First-principles data

[DFT-HSE06] monoclinic CdZn2S3 [Cc, monoclinic], indium-for-cadmium substitution (In_Cd) (remark: further charges may be stable): trap level Et − Ev (+/0) = 2.79 eV, trap depth Ec − Et (+/0) = 0.03 eV
[r2SCAN with HSE06 band edges] orthorhombic Ba4MgSi2N6 [Fddd, orthorhombic], hydrogen interstitial defect (H_i): trap level Et − Ev (+/-) = 1.46 eV, trap depth Ec − Et (+/-) = 1.09 eV